Computed values

| compound | space group | case | method | remark | result |
|---|---|---|---|---|---|
| L10 IrTa | - | - | PBEsol+SOC | - | density of states within about 0.2 eV of the Fermi energy 0.759 states/eV per atom; ⟨v_F⟩ 6.092 10⁵ m/s |
| TiBaP2S8 | P-3 | +4.5% biaxial strain in the (0001) plane | r2SCAN meta-GGA | - | (0001) out-of-plane strain -2.628 % |
| InGa5P6 (indium gallium phosphide) | P31m | - | DFT (PBEsol) | doubtful | static dielectric constant 12.6 |
| ordered Sr0.5Ca0.5BiO3 | R3 | - | r2SCAN meta-GGA | - | ρ_calc 6.986 g/cm3; mean nearest-neighbour (NN) spacing 2.185 Å; a 6.027 Å; c 14.54 Å; average distance from Ca to its 6 nearest neighbors 2.322 Å; average distance from Sr to its 6 nearest neighbors 2.616 Å |
| SrAs2 (strontium arsenide) | P21/m | - | DFT-LDA | doubtful: it includes the strain energy of another functional's geometry | formation energy from the elements -0.79 eV per atom |
| NaScS2 (sodium scandium sulfide) | P-3m1 | - | vdW-DF-C09 | - | lowest zone-center optical phonon frequency (negative if imaginary) 141.5 cm⁻¹ |
| Mg2Pb2SnS5 (magnesium lead tin sulfide) | R3m | +2.4% uniaxial strain along [0001] | r2SCAN meta-GGA | - | lowest zone-center optical phonon frequency (negative if imaginary) 32.49 cm⁻¹ |
| ordered CdS0.75Se0.125Te0.125 | R3m | -1% uniaxial strain along [0001] | PET-OMAD-S (machine-learned potential) | - | energy relative to the unstrained structure 0.510 meV/atom; stress along the uniaxial loading direction (positive for tension) -0.628 GPa |